Simulation summary

Task: estimate the MACE-MPA-0 (machine-learned potential) result for tetragonal Fe₃Co₄Si (No. 123).
Answer: volume 11.3 Å³/atom

Q: What does LDA give for cubic ScIr₂Ga (No. 225)?
A: The volume is 14.5 Å³/atom.